Calculated properties

Task: estimate the HSE06 result for the C-Si pair (C$_{\mathrm{O}}$–Si$_{\mathrm{Zr}}$) in monoclinic ZrO$_2$ (P2$_1$/c) (charge +1, spin 1/2, on the O site with 4 Zr at a mean 2.21 Å, about C1 symmetry, nucleus: O with 3 Zr at 2.07 to 2.14 Å, 2.74 Å from the atom with the most spin) (remark: this charge is never the stable one).
Answer: isotropic hyperfine interaction with the oxygen-17 nucleus -14.1 MHz, anisotropic part b of the ¹⁷O hyperfine interaction (A∥ = a$_{iso}$ + 2b) -3.40 MHz, C$_Q$(¹⁷O) -1.05 MHz, asymmetry parameter of the electric-field-gradient (EFG) tensor 0.64, Voronoi spin population of the atom 0.024 electrons and N$_s$↑ − N$_s$↓ in the atom's PAW sphere 0.002 electrons

Q: What does ωB97X-D3(BJ) give for the reactant complex of the gas-phase oxidative addition Ru(CH2CHCHCH2)(CO)2 + H2O → RuH(CH2CHCHCH2)(OH)(CO)2 (singlet)?
A: The O–H distance (bond broken in the reaction) is 0.97 Å, the oxygen-hydrogen bond order from Mayer analysis for the bond that the reaction breaks is 0.96, the d(Ru–O) for the bond formed by the reaction is 2.32 Å, the Ru-O MBO (bond formed on reaction) is 0.25, the d(Ru–H) for the bond formed by the reaction is 2.70 Å and the Ru-H MBO (bond formed on reaction) is 0.00.

Task: estimate the PBEsol on HSE06 geometries result for Ga on Mg's site next to a vacancy of O in MgO (Fm-3m) (charge 0, spin 1/2, about C4v symmetry, nucleus: Mg with 5 O at 2.06 to 2.11 Å, 2.86 Å from the atom with the most spin, mean of 4 alike) (remark: the isotropic part lacks core polarization).
Answer: isotropic HFCC of magnesium-25 -7.20 MHz and anisotropic ²⁵Mg hyperfine coupling constant b (A∥ = a + 2b) -0.71 MHz

Q: What does harmonic transition-state theory on optB88-vdW//rev-vdW-DF2 give for the reaction Ir(MeCp)(chd)* + H* → Ir(chd)* + MeCpH* on Ir(211) precovered with 5.5 H per nm² (1.82 nm² cell, MeCpH: 1-methylcyclopentadiene, chd: 1,3-cyclohexadiene) (remark: the same calculation in rev-vdW-DF2 missed its lab check on clean surfaces' barriers; an adsorbate's ring lies on the surface, and has nearly left its metal; the barrier may be too low, as DFT didn't follow the whole path; a lower path may have been missed; may be too fast, as any rise to the separated fragments isn't counted)?
A: The log10 of the forward rate constant in s⁻¹ at 200 °C, per site at unit coverages is 6.5, the log10 of the forward rate constant in s⁻¹ at 300 °C, per site at unit coverages is 7.7 and the log10 of the forward rate constant in s⁻¹ at 400 °C, per site at unit coverages is 8.6.

Task: estimate the RPBE on rescaled r2SCAN geometries result for an unsupported Ø 0.94 nm nanowire with [110] axial orientation, made of tetragonal Al3 Ti1 (I4/mmm) (tI8 D0₂₂ lattice, 24 atoms per period along the axis, as Al$_{18}$Ti$_6$).
Answer: largest atomic moment, m$_{max}$ 1.09 μB, lowest signed atom-resolved magnetic moment (positive along the largest moment) 0.00 μB and net total of the atom-resolved magnetic moments (24-atom cell) 4.38 μB

Q: What does binary-encounter-Bethe (BEB) theory on G0W0 levels//ωB97X-D3(BJ) give for gaseous SnCl4 (name: tin tetrachloride) (remark: not checked against measurements)?
A: The energy of the electron-impact ionisation cross-section maximum is 68 eV.

Q: What does optB86b-vdW on r2SCAN geometries give for Si-site Sc in tetragonal Mo1 Si2 (I4/mmm) (Δμ$_i$ ≤ 0 and vacancy E$_f$ ≥ 0 as the only bounds on the rich limits, no limits from other compounds) (remark: not checked against measurements; may not be converged with the cell's size)?
A: The solution energy of Sc under Mo-rich conditions, relative to bulk Sc is 0.25 eV and the solution energy of Sc under Si-rich conditions, relative to bulk Sc is 0.94 eV.

Q: What does RPBE//rev-vdW-DF2 give for the reaction Ta(N(CH$_3$)$_2$)4(NH$_2$)* = Ta(N(CH$_3$)$_2$)3(NH$_2$)* + N(CH$_3$)$_2$* on the ε-TaN(10-11) surface terminated by N (remark: this method puts whole depositions too far uphill)?
A: The reaction energy for separately adsorbed reactants and products is -2.58 eV.

Task: estimate the PBEsol result for Pca2₁ ZrO$_2$ with 3.12% Be on cation sites, compensated by vacancies on 1.56% of O sites ((111) film biaxially strained by -2%, one Zr$_{31}$BeO$_{63}$ SQS, P reversal in 32 f.u., lowest path found, path unconstrained) (remark: not checked against measurements; the path passes a structure below both polar states).
Answer: energy barrier for polarization reversal 16.8 meV per formula unit

Task: estimate the RPBE//rev-vdW-DF2 result for CHCHCCO(ads) on Rh(100) (remark: the same calculation in rev-vdW-DF2 missed its lab check).
Answer: reaction energy to form it from the gases CH$_4$, H$_2$O and H$_2$ 5.74 eV

Q: What does r2SCAN+rVV10 give for Pca2₁ HfO$_2$ with 6.25% Mg on cation sites, compensated by vacancies on 3.12% of O sites ((111) layer under equibiaxial strain of +2%, one Hf$_{30}$Mg$_2$O$_{62}$ special quasi-random cell, domain-wall-free switching with interchange of spacer and polar sublayers)?
A: The mean anion shift relative to the cation sublattice is 0.466 Å and the effective charge of an anion over its travel is -1.96 e.

Task: estimate the LAK on r2SCAN geometries result for an O atom (bonded to 1 Ga and 3 Zn; 2.45 Å from the defect) at an O vacancy (charge +2; the missing O was bonded to 1 Ga and 2 Zn; nearest metals Ga at 2.4 Å, Zn at 2.7 Å, Zn at 2.7 Å, Zn at 2.7 Å and Zn at 2.8 Å) in amorphous Ga-Zn oxide (Ga:Zn = 1:5) (remark: such values missed their lab check; a learned potential made the glass).
Answer: ¹⁷O quadrupolar coupling constant C_Q -2.68 MHz

Q: What does r2SCAN+rVV10 give for a freestanding HfO$_2$ membrane with (001) faces and 6 cation layers, derived from the monoclinic P21/c polymorph (unpassivated slab, 2×1 in-plane supercell, 1 Be in place of Hf and 1 missing O per 53 Å², dopants in the second cation plane) (remark: not checked against measurements)?
A: The average bond-vector distortion on doping, cation layer 1 counted from the dopant side is 0.75 Å, the average bond-vector distortion on doping, cation layer 2 counted from the dopant side is 0.73 Å, the average bond-vector distortion on doping, cation layer 3 counted from the dopant side is 0.19 Å, the average bond-vector distortion on doping, cation layer 4 counted from the dopant side is 0.09 Å, the average bond-vector distortion on doping, cation layer 5 counted from the dopant side is 0.06 Å and the average bond-vector distortion on doping, cation layer 6 counted from the dopant side is 0.04 Å.

Task: estimate the HSE06 result for the Ca-Nb pair (Ca$_{\mathrm{Hf}}$–Nb$_{\mathrm{Hf}}$) in monoclinic HfO$_2$ (ground-state configuration in each charge state) (remark: not checked against measurements).
Answer: algebraically smallest eigenvalue of P$_{ij}$, the elastic dipole tensor, in the -1 charge state with E$_F$ at the valence-band edge (positive if the crystal expands) 1.3 eV, intermediate principal double-force moment of the defect (elastic dipole, positive = expansive), charge -1, Fermi level at the top of the valence band 4.6 eV and highest principal component of the elastic dipole tensor, P$_{max}$ (charge state -1, Fermi level at the valence band maximum, positive for expansion of the host) 9.4 eV

Task: estimate the r2SCAN result for the 10 O atoms (those within 4 Å of the defect) at an O vacancy (charge +2; the missing O was bonded to 1 In and 4 Zn; nearest metals Zn at 2.0 Å, Zn at 2.1 Å, Zn at 2.3 Å, In at 2.4 Å and Zn at 3.0 Å) in amorphous In-Zn-O with In:Zn = 1:3 (remark: not checked against measurements; a learned potential made the glass; includes a lasting rearrangement of the glass; without the cell's charged background, about 0.2 eV higher per unit of positive charge).
Answer: average initial-state O 1s BE shift vs. the same atoms in the defect-free cell 0.07 eV

Q: What does r2SCAN on r2SCAN+rVV10 geometries give for a surface W atom (bonded to 10 W, and to 2 Cl of the adsorbate; 0.1 Å above the adsorbate-free surface's top heavy atom) beside reacted InCl3 (split into In (on W) and 3 × Cl (on W)) on uncovered (110) face of tungsten (adsorbate coverage of 0.88 per nm²) (remark: other products may be lower)?
A: The Bader charge on W in the ground state is 0.23 e and the Bader charge of W with the core hole (hole charge included) is -0.31 e.

Task: estimate the r2SCAN result for W-for-Al substitution at the coincidence-site-lattice interface of NiAl(110) with O-terminated α-quartz SiO$_2$(0001) (solute on the most open Al site, one per 1.74 nm², 15:8 cell match, 30° rotation, SiO$_2$ strain 2.9% and 0.8%) (remark: not checked against measurements; an idealized interface, with no sites tried inside the SiO2; the partner has distorted).
Answer: E$_{seg}$ vs. substitutional solute in bulk NiAl (E$_{seg}$ < 0: segregation favored) 0.14 eV

Task: estimate the LAK on r2SCAN geometries result for an O atom (bonded to 3 In; 3.73 Å from the defect) at an O vacancy holding one H (charge -1; as H on metal; the missing O was bonded to 3 In and 1 Zn; nearest metals In at 2.0 Å, In at 2.0 Å, Zn at 2.3 Å, In at 2.5 Å and In at 3.7 Å) in non-crystalline In–Ga–Zn oxide with [In]:[Ga]:[Zn] = 5:1:3 (remark: such values missed their lab check; a learned potential made the glass; it may ionize in a larger cell; metals trap two of the electrons, and in HSE06 such forms are almost never as stable as charge +1).
Answer: ¹⁷O quadrupolar coupling constant C_Q 5.70 MHz

Task: estimate the RPBE on r2SCAN+rVV10 geometries result for a ferroelectric Pca2_1 Hf$_{0.5}$Zr$_{0.5}$O$_2$(001) film sandwiched between O-terminated RuO$_2$(100) electrodes under short-circuit conditions (8 cation planes thick, ordered alloy, rutile RuO2 strained to fit the film, abrupt single-domain model, polarization counted from cubic fluorite, with 1/2 O removed and 1/2 F added for each outermost cation at its top interface) (remark: not checked against measurements; an electrode reconstructed; sensitive to spin; such voltages were far off in lab checks, mostly with the wrong sign).
Answer: internal bias voltage at zero displacement field (top minus bottom electron barrier height) -0.16 V

Q: What does r2SCAN+rVV10//rev-vdW-DF2 give for the elementary step HCOOH* → CHOH* + O* on CO-covered Ru(10-15) with 8.9 preadsorbed CO per nm² (slab area 1.35 × 10⁻¹⁴ cm² per cell) (remark: the same calculation in rev-vdW-DF2 missed its lab check on clean surfaces' barriers; the barrier may be too high, as the path starts above the reactants' lowest state; the layer rearranges into a higher form than its reference, and a lower one may exist; the search may have missed a lower arrangement of the layer)?
A: The E$_a$,app (from the gas-phase reactant) is 0.01 eV and the transition-state energy relative to that on the clean surface, both referenced to the gas phase is 0.74 eV.

Task: estimate the r2SCAN on HSE06 geometries result for the Ag-F pair (Ag$_{\mathrm{Zn}}$–F$_{\mathrm{O}}$) in wurtzite ZnO (P6$_3$mc) (charge +1, spin 1/2, about Cs symmetry, nucleus: Zn with 4 O at 1.95 to 1.99 Å, 3.06 Å from the atom with the most spin, mean of 2 alike).
Answer: eQV_zz/h (⁶⁷Zn) -8.14 MHz and Voronoi spin population of the atom 0.008 electrons

Q: What does HSE06-D3(BJ)//r2SCAN+rVV10 give for the reaction Al(CH3)3(g) + H* → Al(CH3)2* + CH4(g) (exchange with a surface group; the molecule's C atom bonds to the surface group's H atom, and the rest of the molecule stays on the surface) at a surface In atom on H-covered InN(0001) (H on three top atoms in four, 1.30 nm² cell) (remark: not checked against measurements; a carrier lies partly on the slab's underside; its electronic state is in doubt; the barrier may be largely the molecule's release from another site; the product isn't quite the equation's)?
A: The barrier for the back reaction of the adsorbed products is 1.73 eV.

Q: What does binary-encounter-Bethe (BEB) theory on G0W0 levels//ωB97X-D3(BJ) give for gaseous GaO2 (name: gallium dioxide) (remark: not checked against measurements)?
A: The total cross section for ionization by electron impact at 100 eV is 6.29 Å², the total cross section for ionization by electron impact at 200 eV is 5.53 Å², the total cross section for ionization by electron impact at 500 eV is 3.66 Å² and the total cross section for ionization by electron impact at 1000 eV is 2.36 Å².

Task: estimate the RPBE result for a lone In adatom at a step of Al(100) whose edge runs along a close-packed row (remark: the same calculation in r2SCAN+rVV10 missed its lab check on metal adatoms).
Answer: E$_{ads}$(step foot) relative to the gas-phase atom (negative = exothermic) -2.253 eV